- GdPd (Cmcm, no. 63): DFT-PBEsol first-shell Gd bond distance (max.) 2.999 Å
- GdFePt (Imma), +2.4% biaxial strain in the (001) plane: DFT-PBE first-shell Gd bond distance (max.) 3.354 Å, (001) out-of-plane strain -2.513 %
- Gd2EuO3 (Imm2, no. 44), uniaxial [100] strain of +1.5%: DFT-PBE first-shell Gd bond distance (max.) 2.322 Å, mean ε_trans -0.450 %
- GdNi (Cmcm, no. 63), uniaxial [001] strain of -1.2%: DFT-PBE first-shell Gd bond distance (max.) 3.021 Å, mean ε_trans 0.533 %